DFT results

* RuAl [Pm-3m], Mn migration by the vacancy mechanism, on Al's site, paired with a vacancy of Al: optB86b-vdW on r2SCAN geometries (remark: the same calculation in r2SCAN missed its lab check; the vacancy wasn't relaxed in its final electronic state) activation energy of diffusion at a fixed vacancy concentration 3.97 eV
* Ti2N [P42/mnm], Mo migration by the vacancy mechanism, on Ti's site, paired with a vacancy of Ti: RPBE on r2SCAN geometries (remark: the same calculation in r2SCAN missed its lab check) activation energy of diffusion at a fixed vacancy concentration 2.84 eV
* tetragonal TiAl3 (titanium trialuminide) [I4/mmm], silver diffusion via vacancies, on the Al sublattice, in a pair with one Al vacancy: RPBE on r2SCAN geometries (remark: the same calculation in r2SCAN missed its lab check) activation energy of diffusion at a fixed vacancy concentration 0.79 eV
* cubic NiAl (nickel monoaluminide) [Pm-3m], tin diffusion via vacancies, on the Al sublattice, in a pair with one Al vacancy: PBEsol on r2SCAN geometries (remark: the same calculation in r2SCAN missed its lab check; an upper bound) activation energy of diffusion at a fixed vacancy concentration 1.71 eV